{"formula": "RuCo4NiPt2", "sg": "R-3m", "xc": "PET-OMat-S (machine-learned potential)", "min. optical phonon freq. at Γ (imag. as negative) [cm^-1]": 39.86}
{"formula": "hexagonal Y3FeAl5", "sg": "P-62m", "xc": "PBEsol", "remark": "not the ground state", "min. optical phonon freq. at Γ (imag. as negative) [cm^-1]": 92.51}
{"formula": "orthorhombic Y2Nb3VGe4", "sg": "C222", "xc": "PET-OMat-S (machine-learned potential)", "min. optical phonon freq. at Γ (imag. as negative) [cm^-1]": 105.3}
{"formula": "tetragonal Ag5Al4", "sg": "I4/mmm", "xc": "PET-MAD-S 1.6 (machine-learned potential)", "min. optical phonon freq. at Γ (imag. as negative) [cm^-1]": 37.98}
{"formula": "monoclinic CuPdTi2", "sg": "Pm", "xc": "MACE-MPA-0 (machine-learned potential)", "min. optical phonon freq. at Γ (imag. as negative) [cm^-1]": 81.64}
{"formula": "tetragonal Ba2OsN2", "sg": "I4/mmm", "xc": "PBEsol", "min. optical phonon freq. at Γ (imag. as negative) [cm^-1]": 76.45}
{"formula": "ZrPo", "sg": "P63/mmc", "case": "+1% uniaxial strain along [1-100]", "xc": "LDA", "min. optical phonon freq. at Γ (imag. as negative) [cm^-1]": 96.18}
{"formula": "tetragonal MgLa2Li3Al4", "sg": "P-4m2", "xc": "HSE06", "min. optical phonon freq. at Γ (imag. as negative) [cm^-1]": 74.48}
{"formula": "cubic CdFeIr2", "sg": "Fm-3m", "xc": "SOGGA", "min. optical phonon freq. at Γ (imag. as negative) [cm^-1]": 138.0}
{"formula": "monoclinic MgCdZn2O4", "sg": "Pm", "case": "+2% equibiaxial strain in (010)", "xc": "PBEsol", "min. optical phonon freq. at Γ (imag. as negative) [cm^-1]": 65.83}
{"formula": "Ti2Cr2C3N", "sg": "R-3m", "xc": "PBEsol", "min. optical phonon freq. at Γ (imag. as negative) [cm^-1]": 120.8}
{"formula": "Pt7Pd2", "sg": "P-31m", "xc": "EAM (force field)", "min. optical phonon freq. at Γ (imag. as negative) [cm^-1]": 64.51}
{"formula": "Ni6Ga2In", "sg": "C2/m", "xc": "PET-OMat-S (machine-learned potential)", "min. optical phonon freq. at Γ (imag. as negative) [cm^-1]": -51.49}
{"formula": "Ta2MnOs", "sg": "P4/mmm", "xc": "PET-OMat-S (machine-learned potential)", "min. optical phonon freq. at Γ (imag. as negative) [cm^-1]": 105.8}
{"formula": "CoNi2Ga", "sg": "P4/mmm", "xc": "PBEsol", "min. optical phonon freq. at Γ (imag. as negative) [cm^-1]": 163.9}
{"formula": "Sc3FeIn", "sg": "Pm-3m", "xc": "r2SCAN", "min. optical phonon freq. at Γ (imag. as negative) [cm^-1]": 63.38}
{"formula": "rhombohedral Sr4PdAg3", "sg": "R-3m", "xc": "HSE06", "min. optical phonon freq. at Γ (imag. as negative) [cm^-1]": 43.49}
{"formula": "cubic Ag15P4S16Cl3", "sg": "I-43d", "case": "-1.5% equibiaxial strain in (110)", "xc": "PBEsol", "min. optical phonon freq. at Γ (imag. as negative) [cm^-1]": 10.66}
{"formula": "rhombohedral Mg3HgZnSe5", "sg": "R3m", "xc": "PET-MAD-S 1.6 (machine-learned potential)", "min. optical phonon freq. at Γ (imag. as negative) [cm^-1]": 22.34}
{"formula": "tetragonal Pd9AuSn2", "sg": "P4/mmm", "xc": "PBEsol", "min. optical phonon freq. at Γ (imag. as negative) [cm^-1]": 62.88}
{"formula": "monoclinic LaAuAl", "sg": "C2/m", "xc": "HSEsol", "min. optical phonon freq. at Γ (imag. as negative) [cm^-1]": 50.11}
{"formula": "orthorhombic Ni7Ge", "sg": "Pmm2", "xc": "MACE-MPA-0 (machine-learned potential)", "min. optical phonon freq. at Γ (imag. as negative) [cm^-1]": 112.7}
{"formula": "orthorhombic Ti2ZnGa3", "sg": "Cmmm", "xc": "HSE06", "min. optical phonon freq. at Γ (imag. as negative) [cm^-1]": 130.0}
{"formula": "hexagonal SrRh6Sn3Bi", "sg": "P-6m2", "xc": "PET-OMAD-S (machine-learned potential)", "min. optical phonon freq. at Γ (imag. as negative) [cm^-1]": 61.93}
{"formula": "C15 YNi2", "xc": "optPBE-vdW", "min. optical phonon freq. at Γ (imag. as negative) [cm^-1]": 122.3}
{"formula": "tetragonal PtS", "case": "-1.5% equibiaxial strain in (001)", "xc": "GFN1-xTB (tight binding)", "remark": "doubtful: it relaxed to a cell whose proportions differ from the given one's by over 8%", "min. optical phonon freq. at Γ (imag. as negative) [cm^-1]": 74.79}
{"formula": "rhombohedral HgMgS2", "sg": "R3m", "xc": "r2SCAN", "min. optical phonon freq. at Γ (imag. as negative) [cm^-1]": 43.99}
{"formula": "orthorhombic Pt6Pd5Si", "sg": "Cmmm", "xc": "PET-OMat-S (machine-learned potential)", "min. optical phonon freq. at Γ (imag. as negative) [cm^-1]": 65.56}
{"formula": "tetragonal TmMn2Sn2", "sg": "I4/mmm", "xc": "PET-OMat-S (machine-learned potential)", "min. optical phonon freq. at Γ (imag. as negative) [cm^-1]": 63.85}
{"formula": "Nb2WMo6", "sg": "C2/m", "xc": "SevenNet-l3i5 (machine-learned potential)", "min. optical phonon freq. at Γ (imag. as negative) [cm^-1]": 103.7}
{"formula": "orthorhombic VW3", "sg": "Immm", "xc": "SevenNet-l3i5 (machine-learned potential)", "min. optical phonon freq. at Γ (imag. as negative) [cm^-1]": 111.8}
{"formula": "Co5Al4Ge", "sg": "P4/mmm", "xc": "PBEsol", "min. optical phonon freq. at Γ (imag. as negative) [cm^-1]": 90.80}